When Y3InAlN5 (Cm) is calculated with mBJ (remark: doubtful), the hole mass (harmonic mean over directions) is 0.787 m_e. We ran LDA on Hf2ZrTiO8 (P-42m) (+1.5% uniaxial strain along [100]) (remark: doubtful) and found that its hole mass (harmonic mean over directions) is 2.323 m_e. When monoclinic PbGeO$_{2}$ (Cm) is calculated with vdW-DF-cx (remark: doubtful), the hole mass (harmonic mean over directions) is 1.988 m_e. When monoclinic In$_{2}$Al$_{2}$P$_{3}$As (Pm) is calculated with PBEsol, the hole mass (harmonic mean over directions) is 0.207 m_e. We ran PBE on Li2BiVO6 (R3) (on the lattice of Li2BiNbO6) (remark: doubtful) and found that its hole mass (harmonic mean over directions) is 2.135 m_e. When a two-dimensional crystal of ScSbSe$_{3}$ is calculated with LDA, the hole mass (harmonic mean over directions) is 0.354 m_e. When cubic Al$_{3}$GaP$_{4}$ (P$\bar{4}$3m) (under biaxial strain of +1.6% in the (111) plane, other dimensions fixed) is calculated with r²SCAN+D4, the hole mass (harmonic mean over directions) is 0.325 m_e. We ran LDA on monoclinic InAlGaAs$_{3}$ (Cm) and found that its hole mass (harmonic mean over directions) is 0.112 m_e. We ran PBEsol+D3(BJ) on monoclinic CdPTe$_{3}$ (C2/m) (remark: doubtful: the gap is so narrow that the bands may be inverted) and found that its hole mass (harmonic mean over directions) is 0.397 m_e. When trigonal MgZnO$_{2}$ (P3m1) (under biaxial strain of +2% in the (10$\bar{1}$0) plane) is calculated with WC (remark: doubtful), the hole mass (harmonic mean over directions) is 0.704 m_e. We ran r2SCAN on trigonal Al$_{6}$PAs$_{3}$Sb$_{2}$ (P3m1) (pressure: 6 GPa) and found that its hole mass (harmonic mean over directions) is 0.296 m_e. When monoclinic Y$_{3}$Sc$_{2}$InN$_{6}$ (Pm) (applied [100]–[010] shear of +1.8%) is calculated with PBEsol, the hole mass (harmonic mean over directions) is 0.433 m_e, the energy relative to the unstrained cell is 1.637 meV/atom and the shear stress is 2.241 GPa.